Calculated properties

- LaPd2Hg2 (space group Fmmm): BEEF-vdW calculated band gap 0.00 eV
- Sr<sub>2</sub>HgAsSb(100) slab (space group Cmc2<sub>1</sub>), 9.2 Å thick film: HSE06 calculated band gap 1.68 eV
- Cd<sub>2</sub>HgO<sub>3</sub> (space group Imm2): HSE06 calculated band gap 0.33 eV
- CoNiCu<sub>2</sub>(11-20) slab (space group R-3m), 6.2 Å thick film: HSE06 calculated band gap 0.00 eV
- Ga5InSb4As2 (space group P1): r2SCAN calculated band gap 0.00 eV
- TiMo2Al2, (100) film, about 10 Å thick (on the ordered crystal's own axes): HSE06 calculated band gap 0.00 eV
- Rh<sub>6</sub>Al<sub>2</sub>B(111) slab (space group Fm-3m), 13.5 Å thick film: HSE06 calculated band gap 0.00 eV
- Sc2Cu2Sn (space group P4/mbm), (101) surface, 7.8 Å film: HSE12s calculated band gap 0.00 eV
- ordered In<sub>0.75</sub>Ga<sub>0.25</sub>Te<sub>0.25</sub>Se<sub>0.5</sub>S<sub>0.25</sub> (space group Pm): HSE06+D3(BJ) calculated band gap 1.35 eV
- Hg2Mg3STe4 (space group Cm): HSE06 calculated band gap 0.44 eV
- TiNbSe (space group P4/nmm): LDA calculated band gap 0.00 eV
- LiVTiSe<sub>4</sub>(010) slab (space group Cm), 6.9 Å thick film: HSE06 calculated band gap 1.35 eV
- Sn<sub>2</sub>AsTe(11-20) slab (space group R-3m), 4.2 Å thick film: v2-sregTM calculated band gap 0.00 eV
- InGaAsSb (space group Cm), (010) surface, 4.3 Å film: LDA calculated band gap 1.24 eV
- Ta<sub>3</sub>Ru(110) slab (space group Fm-3m), 4.5 Å thick film: r²SCAN+SOC calculated band gap 0.00 eV
- BaLaCuS<sub>3</sub>(010) slab (space group P2<sub>1</sub>/m), 4.1 Å thick film: r2SCAN calculated band gap 2.02 eV
- CsMo3S3 (space group P63/m), (0001) surface, 8.8 Å film: HISS+SOC (remark: doubtful: the gap is so narrow that the bands may be crossed or inverted) calculated band gap 0.14 eV
- BaBi<sub>2</sub>B<sub>2</sub>O<sub>7</sub> (space group R32): AM05 calculated band gap 2.63 eV
- Ti<sub>2</sub>Ta (space group P6/mmm): HSEsol calculated band gap 0.00 eV
- Sn<sub>2</sub>GeBr<sub>6</sub> (space group P-31m): GW (G0W0 from HSE06) calculated band gap 3.29 eV
- Zr3Pt2AuAl3 (space group P-62m): r2SCAN calculated band gap 0.00 eV
- BaMgSi (space group Pnma), (010) surface, 7.1 Å film: HSE06 calculated band gap 0.18 eV
- ZrS<sub>2</sub>I<sub>2</sub> (space group C2/m): HSE06+D3 calculated band gap 2.26 eV
- WTiO<sub>4</sub>, (110)-oriented film, approximately 7 Å in thickness, {100}-oriented with respect to the parent tetragonal axes: PBEsol+DMFT calculated band gap 0.00 eV